First-principles data

Co12Mg2P7 (P-6, no. 174) by r2SCAN => bare intraband plasma frequency ħω_p 1.51 eV, unscreened plasma energy (minimum over polarisation directions) 1.31 eV, ħω of the lowest plasmon 21.93 eV, solar absorptance αs (opaque) 45 %, visible light transmittance of a 10 nm film 23 %, width of the hyperbolic region 0.00 eV
NiPZr (P-6m2, no. 187) by r2SCAN => bare intraband plasma frequency ħω_p 4.40 eV, ħω of the lowest plasmon 19.55 eV, solar absorptance αs (opaque) 53 %, visible light transmittance of a 10 nm film 30 %, width of the hyperbolic region 0.00 eV, mean ε2 over 800–2500 nm (interband only, no Drude term) 12
Al3CrHf2 (P6_3/mmc, no. 194) by r2SCAN => bare intraband plasma frequency ħω_p 2.95 eV, unscreened plasma energy (minimum over polarisation directions) 2.62 eV, ħω of the lowest plasmon 17.02 eV, solar absorptance αs (opaque) 45 %, visible light transmittance of a 10 nm film 22 %, width of the hyperbolic region 0.00 eV
Ag2Ca3Zn4 (C2/m, no. 12) by r2SCAN => bare intraband plasma frequency ħω_p 5.49 eV, unscreened plasma energy (minimum over polarisation directions) 4.93 eV, ħω of the lowest plasmon 11.01 eV, plasmonic quality factor −ε1/ε2 at 633 nm 1.8, solar absorptance αs (opaque) 23 %, visible light transmittance of a 10 nm film 45 %
InMgZn (P6_3/mmc, no. 194) by r2SCAN => bare intraband plasma frequency ħω_p 7.26 eV, unscreened plasma energy (minimum over polarisation directions) 5.67 eV, ħω of the lowest plasmon 11.62 eV, plasmonic quality factor −ε1/ε2 at 633 nm 1.7, solar absorptance αs (opaque) 15 %, visible light transmittance of a 10 nm film 15 %
Al2CuIr2MnTi2 (P-4m2, no. 115) by r2SCAN => bare intraband plasma frequency ħω_p 3.23 eV, unscreened plasma energy (minimum over polarisation directions) 3.14 eV, ħω of the lowest plasmon 19.36 eV, solar absorptance αs (opaque) 49 %, visible light transmittance of a 10 nm film 17 %, width of the hyperbolic region 0.00 eV
GeIr3La2 (R-3m, no. 166) by r2SCAN => bare intraband plasma frequency ħω_p 4.42 eV, unscreened plasma energy (minimum over polarisation directions) 3.95 eV, ħω of the lowest plasmon 13.38 eV, solar absorptance αs (opaque) 40 %, visible light transmittance of a 10 nm film 22 %, width of the hyperbolic region 0.00 eV
ScSrZn17 (R3m, no. 160) by r2SCAN => bare intraband plasma frequency ħω_p 4.02 eV, unscreened plasma energy (minimum over polarisation directions) 3.83 eV, ħω of the lowest plasmon 12.19 eV, plasmonic quality factor −ε1/ε2 at 633 nm 0.01, solar absorptance αs (opaque) 32 %, visible light transmittance of a 10 nm film 12 %
Ti8FeAu3 (P4/mmm) by r2SCAN => bare intraband plasma frequency ħω_p 3.16 eV, unscreened plasma energy (minimum over polarisation directions) 2.11 eV, ħω of the lowest plasmon 13.11 eV, solar absorptance αs (opaque) 40 %, visible light transmittance of a 10 nm film 16 %, width of the hyperbolic region 0.00 eV
Au4In2Sn (R-3m, no. 166) by r2SCAN => bare intraband plasma frequency ħω_p 6.52 eV, unscreened plasma energy (minimum over polarisation directions) 6.46 eV, ħω of the lowest plasmon 10.16 eV, plasmonic quality factor −ε1/ε2 at 633 nm 1.9, solar absorptance αs (opaque) 17 %, visible light transmittance of a 10 nm film 21 %
IrLa2Ni3 (R-3m, no. 166) by r2SCAN => bare intraband plasma frequency ħω_p 3.52 eV, ħω of the lowest plasmon 12.83 eV, plasmonic quality factor −ε1/ε2 at 633 nm 0.07, solar absorptance αs (opaque) 41 %, visible light transmittance of a 10 nm film 23 %, width of the hyperbolic region 0.00 eV
OSb3Zr5 (P6_3/mcm, no. 193) by r2SCAN => bare intraband plasma frequency ħω_p 2.44 eV, unscreened plasma energy (minimum over polarisation directions) 1.81 eV, ħω of the lowest plasmon 17.21 eV, plasmonic quality factor −ε1/ε2 at 633 nm 0.23, solar absorptance αs (opaque) 43 %, visible light transmittance of a 10 nm film 30 %
Ba2Pt3Zn6 (P-62m, no. 189) by r2SCAN => bare intraband plasma frequency ħω_p 4.55 eV, unscreened plasma energy (minimum over polarisation directions) 4.46 eV, ħω of the lowest plasmon 10.84 eV, plasmonic quality factor −ε1/ε2 at 633 nm 0.59, solar absorptance αs (opaque) 37 %, visible light transmittance of a 10 nm film 30 %
CuAu6 (P4/mmm) by r2SCAN => bare intraband plasma frequency ħω_p 5.98 eV, plasmonic quality factor −ε1/ε2 at 633 nm 1.1, solar absorptance αs (opaque) 27 %, visible light transmittance of a 10 nm film 38 %, width of the hyperbolic region 0.00 eV, mean ε2 over 800–2500 nm (interband only, no Drude term) 41
C2PSbTa4 (P-6m2, no. 187) by r2SCAN => bare intraband plasma frequency ħω_p 4.76 eV, unscreened plasma energy (minimum over polarisation directions) 4.63 eV, ħω of the lowest plasmon 21.51 eV, solar absorptance αs (opaque) 42 %, visible light transmittance of a 10 nm film 20 %, width of the hyperbolic region 0.00 eV
Ba2SbO4 (I4/mmm) by r2SCAN => bare intraband plasma frequency ħω_p 2.99 eV, unscreened plasma energy (minimum over polarisation directions) 0.20 eV, ħω of the lowest plasmon 1.79 eV, threshold photon energy ħω_ib for interband absorption 4.32 eV, width of the transparent region above the plasmon frequency 2.53 eV, solar absorptance αs (opaque) 64 %